Computed values

| compound | system | functional | remark | ¹⁷O quadrupolar coupling constant C_Q [MHz] |
|---|---|---|---|---|
| low-density non-crystalline InGaZnO4 (mass density 4.75 g/cm³) | O atom (bonded to 2 In and 1 Ga; 2.79 Å from the defect) at an O vacancy (charge +2; the missing O was bonded to 1 In, 1 Ga and 1 Zn; nearest metals Ga at 2.1 Å, In at 2.5 Å, Zn at 2.5 Å, In at 3.3 Å and Ga at 3.4 Å) | LAK on r2SCAN geometries | such values missed their lab check; a learned potential made the glass | 4.90 |